Q: What does r2SCAN+rVV10 give for a Br atom (no bond to the surface; accepting 3 H bonds from O) of reacted HBr (split into Br (with no bond to the surface) and H (on O)) on amorphous Al2O3 with 7.2 OH per nm² (coverage 0.90 per nm²) (remark: one small patch, and a learned potential made the glass; the surface is metastable, as it has a lower form; other products may be lower)?
A: The shortest hydrogen-bond length from H to its acceptor (accepted from O) is 2.03 Å and the height above the adsorbate-free surface's top heavy atom is -0.3 Å.